Task: estimate the r2SCAN+rVV10 result for the 5-cation-layer free-standing (111) slab of cubic P-43m HfO2 (at +3% biaxial strain, bare, held to its symmetry) (remark: not checked against measurements).
Answer: in-plane σ_bulk parallel to the 7.38 Å cell edge at the same strain (σ > 0 in tension) 8.18 GPa, bulk in-plane stress normal to the 7.38 Å cell axis at the film's strain (negative if compressive) 8.18 GPa and magnitude of σxy in the identically strained bulk (x along the 7.38 Å cell edge, y in-plane) 0.00 GPa